According to LAK, In$_2$MnHf$_2$S$_6$ in C2/m has a magnetic moment of 0.46 μB/atom.
According to DFT-LDA, WCoGe in P$\bar{6}$2m has a magnetic moment of 0.18 μB/atom.
According to HSE, SrPb$_3$V$_2$O$_8$ in Amm2 has a magnetic moment of 0.14 μB/atom.
According to DFT-LDA, KReF$_6$ in Fm$\bar{3}$m has a magnetic moment of 0.25 μB/atom.
According to HSE, the (10$\bar{1}$0) surface plane of Mg$_6$MnGa$_2$ in P$\bar{6}$2m (slab thickness = 6.9 Å) (remark: not the ground state) has a magnetic moment of 0.52 μB/atom.
According to BEEF-vdW, TaCo3 in I4/mmm has a magnetic moment of 0.60 μB/atom.
At the r²SCAN level, the (110) surface plane of PdCrO$_4$ in I4$_1$md (slab thickness = 6.7 Å) shows a magnetic moment of 0.11 μB/atom.
At the PBEsol+U+SOC level, Pu2SOF2 in P-4m2 shows a magnetic moment of 1.55 μB/atom.
At the HSE level, a slab model of the (100) surface of MoCo$_2$Pt (around 7 angstroms thick, outermost cobalt swapped out for rhodium) shows a magnetic moment of 0.36 μB/atom.
According to r2SCAN+rVV10, the (100) surface plane of MnPdNiGa in I$\bar{4}$m2 (slab thickness = 3.8 Å) has a magnetic moment of 1.15 μB/atom.
According to HSE, Ce2Cu2O2TeS in Imma has a magnetic moment of 0.25 μB/atom.
According to GGA-PBEsol, the (101) surface plane of Fe$_8$Si in I4/mmm (slab thickness = 6.2 Å) has a magnetic moment of 2.14 μB/atom.
According to GGA-PBEsol, the (100) surface plane of Pt$_2$Pd$_2$Ni$_5$ in C2/m (slab thickness = 15.6 Å) has a magnetic moment of 0.54 μB/atom.
At the HSE level, the (110) surface of MgCoAs in Pnma (5.0 Å film) shows a magnetic moment of 0.45 μB/atom.
According to BEEF-vdW, the (110) surface of CrCo2Ge in Fm-3m (4.0 Å film) has a magnetic moment of 0.57 μB/atom.
At the r2SCAN+D3(BJ) level, K$_2$RuOsO$_2$Cl$_8$ in P$\bar{1}$ shows a magnetic moment of 0.13 μB/atom.
At the rev-vdW-DF2 level, a sheet of VSn2Se6 in C2/m (1 layer) shows a magnetic moment of 0.09 μB/atom.
According to r²SCAN, Mn$_2$Co$_3$Ge in P$\bar{3}$m1 has a magnetic moment of 1.50 μB/atom.
According to r²SCAN, MnPd$_5$Ni$_6$ in Pmm2 has a magnetic moment of 0.83 μB/atom.
According to r²SCAN, the (110) surface plane of MoCo$_2$Al in Fm$\bar{3}$m (slab thickness = 10.3 Å) has a magnetic moment of 0.51 μB/atom.
At the TASK level, the (11$\bar{2}$0) surface plane of KGeVCl$_6$ in P312 (slab thickness = 13.0 Å) shows a magnetic moment of 0.22 μB/atom.
According to HLE16, the (11$\bar{2}$0) surface plane of RbGeVCl$_6$ in P312 (slab thickness = 6.5 Å) has a magnetic moment of 0.22 μB/atom.
At the MN15-L level, Ti$_3$Mo in Fm$\bar{3}$m (remark: doubtful) shows a magnetic moment of 1.07 μB/atom.
According to LDA+U, AlB2-type terbium diboride has a magnetic moment of 2.11 μB/atom.
According to r2SCAN+rVV10, the (110) surface plane of CoPtCu in P4mm (slab thickness = 7.6 Å) has a magnetic moment of 0.71 μB/atom.
According to HSE, the (111) surface plane of Co$_8$N in Fm$\bar{3}$m (slab thickness = 12.3 Å) (remark: doubtful: the cells may be in different spin or electronic states, so their differences needn't come from the stated change) has a magnetic moment of 1.62 μB/atom.
At the GGA-PBEsol level, the (110) surface plane of RhPd$_4$Ni$_4$ in I4/mmm (slab thickness = 22.4 Å) shows a magnetic moment of 0.61 μB/atom.
According to r²SCAN, Tl2MnCl6 in Fm-3m has a magnetic moment of 0.33 μB/atom.
According to MS-PBEl, Ti2TaFe in I4/mmm has a magnetic moment of 0.13 μB/atom.
At the GGA-PBEsol level, the (100) surface plane of Cu2Sb-type manganese aluminum germanide in P4/nmm (slab thickness = 3.8 Å) shows a magnetic moment of 1.00 μB/atom.
At the DFT-LDA level, the (101) surface plane of TiPd$_3$Zn$_2$ in P4/mmm (slab thickness = 11.0 Å) shows a magnetic moment of 0.00 μB/atom.
At the PBEsol+SOC level, the (010) surface plane of PrAuAl in Pnma (slab thickness = 4.5 Å) shows a magnetic moment of 0.88 μB/atom.